Computed values

DFT (PBEsol) gives a slab cut parallel to the (001) plane of intermetallic Ni₂Cu₃ (about 12 Å thick ({110} on the underlying cubic axes), with Rh for the outermost Cu) a net magnetic moment of 0.21 μB/atom.

DFT (PBEsol) predicts that NaLiMnTa₃O₈ (R3m) has a net magnetic moment of 0.15 μB/atom.

DFT (PBE) gives the titanium chromium nitride TiCrN₂ (P4/mmm) a net magnetic moment of 0.61 μB/atom.

DFT (LDA) gives a (001) slab of manganese selenide MnSe (Fm-3m) (7.7 Å film) a net magnetic moment of 2.12 μB/atom.

DFT (PBE) gives a (10-10) slab of hexagonal FeGe (15.8 Å film) a net magnetic moment of 0.77 μB/atom.

r²SCAN+rVV10 gives VO₂(R) a net magnetic moment of 0.33 μB/atom.

revPBE predicts that a (010) film of FeSb2 (about 10 Å thick, with P for the outermost Sb) has a net magnetic moment of 0.16 μB/atom.

DFT (PBE) gives the niobium iron germanide NbFe₆Ge₆ (P6/mmm) a net magnetic moment of 0.91 μB/atom.

WC gives a slab cut parallel to the (001) plane of nickel oxide NiO (about 8 Å thick, with Zn for the outermost Ni) a net magnetic moment of 0.46 μB/atom.

DFT (PBE) predicts that a (110) film of NiPd (about 8 Å thick ({100} on the underlying cubic axes), with Au for the outermost Ni) has a net magnetic moment of 0.31 μB/atom.

DFT (LDA) predicts that a (100) slab of vanadium niobium selenide VNbSe₄ (Cmmm) (4.3 Å film) (remark: doubtful) has a net magnetic moment of 0.00 μB/atom.

DFT (PBEsol) gives CrCdSTe (P3m1) a net magnetic moment of 0.87 μB/atom.

WC predicts that a (110) slab of intermetallic Fe₂CoNi (P4/mmm) (4.1 Å film) has a net magnetic moment of 2.05 μB/atom.

RPBE predicts that a (0001) film of Ir2Ni (about 13 Å thick ({111} on the underlying cubic axes), with Ru for the outermost Ir) (remark: doubtful) has a net magnetic moment of 0.00 μB/atom.

DFT (PBE) predicts that the (010) surface of RhCo2 (Immm) (9.0 Å film) has a net magnetic moment of 1.56 μB/atom.

PW91 predicts that a (001) film of CoPt (about 9 Å thick ({10-10} on the underlying hexagonal axes), with Si for the outermost Pt) has a net magnetic moment of 0.64 μB/atom.